tetragonal perovskite PbTiO3, Na atom occupying a Ti lattice site / DD-RSH-CAM (remark: a charge may not be stable) / emission width at 300 K (electron capture at charge -2): 0.63 eV
rutile GeO2 in P42/mnm, Mg on Ge's site / DD-RSH-CAM / emission width at 300 K (electron capture at charge -1): 0.79 eV
wurtzite CdSe in P6_3mc, hexagonal, P atom occupying a Se lattice site / DD-RSH-CAM (remark: a lower state may be missing; a charge may not be stable; this method missed its lab check on levels) / emission width at 300 K (electron capture at charge 0): 0.34 eV
molybdenite (MoS2) in P6_3/mmc, hexagonal, Fe atom occupying a Mo lattice site / HSE06 (remark: a charge may not be stable; this method missed its lab check on levels) / emission width at 300 K (hole capture at charge -1): 0.23 eV
CuAu-ordered GaAlAs2 in P-4m2, Cu on Ga's site, an ordered alloy / HSE06 (remark: may be too deep; this method missed its lab check on levels) / emission width at 300 K (electron capture at charge -1): 0.21 eV
2H-AlN, C atom occupying an Al lattice site / DD-RSH-CAM (remark: a charge may not be stable; this method missed its lab check on levels) / emission width at 300 K (hole capture at charge 0): 0.82 eV
o-HfO2 in Pca2_1, orthorhombic, Ce atom occupying a Hf lattice site / HSE06 (remark: not checked against measurements) / emission width at 300 K (hole capture at charge -1): 0.68 eV
B3 AlAs, Hf atom occupying an Al lattice site / DD-RSH-CAM (remark: this method missed its lab check on levels) / emission width at 300 K (hole capture at charge 0): 0.23 eV
cubic Dy2O3, Ta atom occupying a Dy lattice site, Wyckoff position 24d, coordinated by 6 O at an average distance of 2.28 Å / HSE06 (remark: a charge may not be stable) / emission width at 300 K (hole capture at charge +1): 0.69 eV
WO3 in P2_1/c, monoclinic, Ru atom occupying a W lattice site / DD-RSH-CAM / emission width at 300 K (electron capture at charge 0): 0.71 eV
m-ZrO2, Ag atom occupying a Zr lattice site / DD-RSH-CAM / emission width at 300 K (hole capture at charge -3): 0.69 eV
YAl3N4 in Cm, Ta on Y's site, an ordered alloy / HSE06 / emission width at 300 K (hole capture at charge +1): 0.63 eV
beta-Si3N4, Re atom occupying a Si lattice site / DD-RSH-CAM / emission width at 300 K (hole capture at charge -1): 0.62 eV
zincblende ZnTe, Fe atom occupying a Zn lattice site / HSE06 (remark: this method missed its lab check on levels) / emission width at 300 K (hole capture at charge -1): 0.23 eV
wurtzite ZnO, Na atom occupying a Zn lattice site / DD-RSH-CAM (remark: not converged with the cell's size; a lower state may be missing; this method missed its lab check on levels) / emission width at 300 K (electron capture at charge 0): 0.62 eV
ferroelectric LiTaO3 in R3c, rhombohedral, Mo atom occupying a Li lattice site / DD-RSH-CAM / emission width at 300 K (electron capture at charge +4): 0.79 eV
sinoite (Si2ON2), Fe atom occupying a Si lattice site / DD-RSH-CAM (remark: this method missed its lab check on levels) / emission width at 300 K (hole capture at charge -2): 0.76 eV
4H-SiC, Hf atom occupying a C lattice site, Wyckoff 2b site, 4-fold coordinated by Si, mean neighbour distance 1.88 Å / HSE06 / emission width at 300 K (hole capture at charge +1): 0.38 eV
rutile TiO2, Br atom occupying an O lattice site / DD-RSH-CAM (remark: this method missed its lab check on levels) / emission width at 300 K (hole capture at charge 0): 0.69 eV
ZnInGaO4 in R3m, rhombohedral, Ca atom occupying a Ga lattice site / HSE06 (remark: not checked against measurements) / emission width at 300 K (electron capture at charge 0): 0.59 eV
zinc-blende GaAs in F-43m, Na on Ga's site / HSE06 (remark: may be too deep) / emission width at 300 K (electron capture at charge -1): 0.27 eV
ordered Ga0.125Al0.875N in Cm, monoclinic, B in an interstitial position, ordered alloy / DD-RSH-CAM (remark: a lower state may be missing; this method missed its lab check on levels) / emission width at 300 K (hole capture at charge +2): 0.86 eV
B4C in Cm, interstitial N / DD-RSH-CAM (remark: a lower state may be missing; this method missed its lab check on levels) / emission width at 300 K (electron capture at charge 0): 0.38 eV
MgO in Fm-3m, Pt on Mg's site / DD-RSH-CAM / emission width at 300 K (hole capture at charge 0): 0.88 eV
ordered In0.75Al0.25As in P-43m, cubic, Sb atom occupying an Al lattice site, ordered alloy / DD-RSH-CAM / emission width at 300 K (hole capture at charge +1): 0.26 eV
B3 AlP, Na atom occupying an Al lattice site / HSE06 / emission width at 300 K (electron capture at charge -1): 0.32 eV
2H-MoSe2, Ni in an interstitial position / HSE06 (remark: a lower state may be missing; this method missed its lab check on levels) / emission width at 300 K (electron capture at charge +1): 0.22 eV
AlSb in F-43m, Cr on Al's site / HSE06 (remark: this method missed its lab check on levels) / emission width at 300 K (electron capture at charge 0): 0.21 eV
ordered Hf0.5Zr0.5O2 in Cmmm, orthorhombic, Ge atom occupying a Zr lattice site / DD-RSH-CAM / emission width at 300 K (electron capture at charge +1): 0.78 eV
alpha-Al2O3 in R-3c, rhombohedral, vanadium atom occupying an Al lattice site / HSE06 (remark: this method missed its lab check on levels) / emission width at 300 K (hole capture at charge -1): 0.77 eV
rutile SnO2, Sc atom occupying a Sn lattice site / DD-RSH-CAM (remark: a lower state may be missing; this method missed its lab check on levels) / emission width at 300 K (electron capture at charge 0): 0.72 eV
α-AlF3, Cr in an interstitial position / HSE06 (remark: a lower state may be missing; this method missed its lab check on levels) / emission width at 300 K (hole capture at charge +1): 0.82 eV